formula	space group	case	functional	remark	result
ScIrSbTe5	C2/m	-	r2SCAN+rVV10	-	mean atomic volume 28 Å³ per atom
Na15Sn4ReO18F2	P2	-	r2SCAN+rVV10	-	mean atomic volume 12 Å³ per atom
La2Tc3O9 (lanthanum technetium oxide)	C2/c	-	HSE06	-	computed energy gap 1.6 eV
NaSbO3	I41	(110) facet	r2SCAN	-	E_surf 0.5 J/m²
CdSnSb2	I-42d	-	r2SCAN+rVV10	-	density ρ 5.72 g/cc; energy relative to the most stable decomposition products -6 meV per atom; cohesive energy E_c 2.63 eV atom⁻¹; total density of states (TDOS) at E_F 0.00 per eV per atom
MoC2 (molybdenum carbide)	P321	-	r2SCAN	-	magnetization M 0.0 μB/atom
PdHf2O6 (palladium hafnium oxide)	R-3m	-	r2SCAN	-	formation enthalpy -2.5 eV atom⁻¹
NiSc2O4 (nickel scandium oxide)	Cmc21	-	r2SCAN+U	-	computed energy gap 3.2 eV
FePt3	I4/mmm	-	r2SCAN	-	bulk modulus B_0 243 GPa
MgMo2O7 (magnesium molybdenum oxide)	P21/c	-	r2SCAN+rVV10	-	computed energy gap 4.0 eV
KNaHgGe	P21/m	(10-1) surface	r2SCAN+rVV10	-	E_surf 0.4 J/m²
CoAl2Si2 (cobalt aluminum silicide)	C2/m	-	r2SCAN	-	bulk modulus B_0 135 GPa
Al4As2Se3	Imm2	-	r2SCAN+rVV10	-	density ρ 3.81 g/cc; energy relative to the most stable decomposition products 9 meV per atom; cohesive energy E_c 4.06 eV atom⁻¹
CuInZrTe4 (copper indium zirconium telluride)	P4122	-	r2SCAN+rVV10	-	formation enthalpy -0.6 eV atom⁻¹
SrVF4	Cmc21	-	r2SCAN+U	-	bulk modulus B_0 69 GPa
InVO4-III	-	-	r2SCAN	-	formation enthalpy -2.3 eV atom⁻¹
Li3In3Bi2	R-3m	-	r2SCAN	-	formation enthalpy -0.3 eV atom⁻¹
BaMnCrO6	P21/c	-	r2SCAN+U	the magnetic order is undecided	highest magnetic moment on any atom 2.60 Bohr magnetons; magnetization 0.26 T; ferromagnetic stabilization energy relative to the lowest competing magnetic order 0.0 meV per magnetic atom
Nb2W3Mo4	P-3m1	(01-16) surface	r2SCAN	-	work function 4.0 eV
FeVO3 (iron vanadium oxide)	R32	-	HSE06	-	formation enthalpy -2.2 eV atom⁻¹
La2TbTiO6	Ibca	-	r2SCAN+U	-	density ρ 6.16 g/cc; energy relative to the most stable decomposition products 150 meV per atom
Ti2Co2NiCuZnIn	P4/nmm	-	r2SCAN	-	G 72 GPa; Young's modulus of elasticity 186 GPa
PtAlNbO6 (platinum aluminum niobium oxide)	P-1	-	r2SCAN	-	computed smallest valence-to-conduction band separation at the same k-point 1.08 eV
Na2SrTi3Se6 (sodium strontium titanium selenide)	C2/m	-	revTPSS	-	mean atomic volume 22 Å³ per atom